RPBE at r2SCAN's lattice predicts that a pair made of a substitutional aluminum impurity at the germanium site and a hydrogen interstitial in alpha-quartz GeO₂ (defect charge 0, C1 point symmetry) has a bond length H-O (at the defect) of 0.989 Å, a distance H···O (to the nearest acceptor that the defect's H faces) of 2.087 Å and a mean distance from Al to 3 O neighbours (for the defect's Al) of 1.735 Å. HSE06 at r2SCAN's lattice predicts that a pair made of a substitutional lithium impurity at the gallium site and a hydrogen interstitial in monoclinic Ga₂O₃ (defect charge 0, Ga site with CN = 4, C1 point symmetry) has a bond length H-O (at the defect) of 0.965 Å, a distance H···O (to the nearest acceptor that the defect's H faces) of 2.281 Å and a bond length Li-O (the shortest at the defect) of 1.793 Å. PBEsol at r2SCAN's lattice predicts that Mg on Ti's site next to interstitial H in anatase TiO2 [I41/amd] (charge -1, C1 but nearly Cs symmetry) has a bond length H-O (at the defect) of 0.987 Å and a distance H···O (to the nearest acceptor that the defect's H faces) of 2.096 Å. HSE06 at r2SCAN's lattice predicts that Li on Be's site next to interstitial H in wurtzite BeO [P63mc] (charge 0, Cs symmetry) has a bond length H-O (at the defect) of 0.960 Å, a distance H···O (to the nearest acceptor that the defect's H faces) of 2.011 Å and a bond length Li-H (at the defect) of 1.684 Å.